First-principles data

ZrNiGe in P63mc, (11-20) surface, 4.1 Å film
functional: r²SCAN
E$_{surf}$: 2.01 J m⁻²

orthorhombic TaRh$_{2}$ in Cmmm, orthorhombic, (100) surface plane, 3.9 Å thick film
functional: BEEF-vdW
work function Φ: 4.87 eV

monoclinic Ga$_{5}$AlNP$_{5}$ in Pm, monoclinic, zinc-on-gallium substitution (Zn$_{Ga}$) (site 4 of 5), substitution level 1/10
functional: r²SCAN
ΔE$_{sub}$: 1.10 eV

tetragonal Ag$_{2}$AuVS$_{4}$ in I$\bar{4}$2m, tetragonal
functional: GGA-PBEsol
unit-cell parameter a: 5.532 Å
c-axis length: 11.00 Å
crystal density: 5.841 g cm⁻³
nearest-neighbor distance averaged over all atoms: 2.285 Å
min. internuclear distance: 2.172 Å

tetragonal zinc aluminum selenide in I4$_{1}$/amd, tetragonal, tellurium-on-selenium substitution (Te$_{Se}$), substitution level 1/32
functional: HSE
calculated widest gap in the density of states around E$_{F}$: 2.266 eV
calculated E$_{gap}$ (HOMO-LUMO): 2.266 eV
experimental value: undoped ZnAl2Se4 (I-4): band gap 3.5 eV (single crystal, 298 K)

Cs4TeSSe4 in Cm
functional: GGA-PBEsol
formation energy: -0.84 eV atom⁻¹

AuSn2 in C2/c, (001) surface, 8.6 Å film
functional: HSE
work function Φ: 4.49 eV

tetragonal TiCo$_{8}$ in I4/mmm, tetragonal
functional: GGA-PBEsol
magnetization M: 1.16 μ_B/atom

tetragonal CuSnSb$_{2}$ in I$\bar{4}$2d, tetragonal, (110) surface plane, 4.3 Å thick film
functional: LDA
remark: doubtful
electronic DOS in a window of about ±0.2 eV centered on the Fermi energy: 0.749 states/eV per atom

tetragonal BeCdGeO$_{4}$ in I$\bar{4}$, tetragonal, aluminum-on-beryllium substitution (Al$_{Be}$), substitution level 1/5
functional: HSE
calculated widest gap in the density of states around E$_{F}$: 3.782 eV
calculated E$_{gap}$ (HOMO-LUMO): 0.000 eV

hafnon (hafnium(IV) silicate), vanadium-on-hafnium substitution, x_V = 12.5%
functional: HSE
calculated widest gap in the density of states around E$_{F}$: 3.551 eV
calculated E$_{gap}$ (HOMO-LUMO): 3.551 eV
total spin magnetic moment of the cell: 1 μ_B
maximum local spin moment: 0.961 μ_B
experimental value: undoped HfSiO4 (amorphous): band gap 6.0 eV

BaGaSbF in P4/nmm, (100) surface, 9.6 Å film
functional: HSE
calculated energy gap: 0.57 eV